Calculations on holes in zinc-blende HgSe [F-43m] with r2SCAN + SOC (remark: The undoped crystal's own electrons and holes change the coefficient by 10 μV/K or more up to 10¹⁹ per cm³ at 300 K, up to 10²⁰ at 600 K and up to 10²⁰ at 900 K, and the second set's often at heavier doping and lower temperature too. Those values, of which some even have their sign reversed, hang on the overlap, and on giving electrons and holes the same relaxation time. r2SCAN can close a real gap. HSE06 gives these bands no gap) yield a Seebeck coefficient at 900 K (doping 1e+18 per cm³) of -32 μV/K, a Seebeck coefficient at 900 K (doping 1e+19 per cm³) of -7 μV/K, a Seebeck coefficient at 900 K (doping 1e+20 per cm³) of 165 μV/K and a Seebeck coefficient at 900 K (doping 1e+21 per cm³) of 125 μV/K.

With r2SCAN + SOC, we obtain for electrons in Sb2S3 [C2/m] a Seebeck coefficient at 900 K (doping 1e+18 per cm³) of -629 μV/K, a Seebeck coefficient at 900 K (doping 1e+19 per cm³) of -434 μV/K, a Seebeck coefficient at 900 K (doping 1e+20 per cm³) of -240 μV/K and a Seebeck coefficient at 900 K (doping 1e+21 per cm³) of -73 μV/K.

With HSE06 + SOC, we obtain for conduction electrons in trigonal Ag$_{2}$TiF$_{6}$ [P-31m] (remark: The electrons are so heavy that they may hop rather than move in bands, which the calculation assumes) a Seebeck coefficient at 900 K (doping 1e+18 per cm³) of -889 μV/K, a Seebeck coefficient at 900 K (doping 1e+19 per cm³) of -691 μV/K, a Seebeck coefficient at 900 K (doping 1e+20 per cm³) of -493 μV/K and a Seebeck coefficient at 900 K (doping 1e+21 per cm³) of -294 μV/K.

With r2SCAN + SOC, we obtain for conduction electrons in tetragonal K$_{2}$Li(NH$_{2}$)$_{3}$ [P4$_{2}$/m] a Seebeck coefficient at 900 K (doping 1e+18 per cm³) of -556 μV/K, a Seebeck coefficient at 900 K (doping 1e+19 per cm³) of -359 μV/K and a Seebeck coefficient at 900 K (doping 1e+20 per cm³) of -174 μV/K.